Computed values

With MACE-MPA-0 (machine-learned potential), we obtain for Sn2GeSiO8 (space group C2) (remark: doubtful: the cell and its end members may not have kept one structure) an excess enthalpy over a mechanical mixture of C2 Ge₃SiO₈ and C2 Sn₃SiO₈ of 53.84 meV atom⁻¹.